Computed values

[TASK on r²SCAN geometries] heavily doped InGaZnO₄ (R3m) in which 1.4×10²¹ selenium atoms per cm³ replace 11.1% of the gallium atoms, Ga and Zn ordered into separate layers, periodic C_1h impurity centers in the neutral charge state, lattice vectors from r2SCAN before doping, SOC off (remark: not checked against measurements; another form is close in energy, and other methods may prefer it): computed mean energy of the minority-spin Se p level in the gap (above the valence band edge) = 2.12 eV, computed bottom of the minority-spin Se p level in the gap (above the valence band edge) = 2.07 eV, computed top of the minority-spin Se p level in the gap (above the valence band edge) = 2.15 eV, filling of the minority-spin Se p level in the gap = 0.0 %, share on Se of the minority-spin Se p level in the gap = 52 %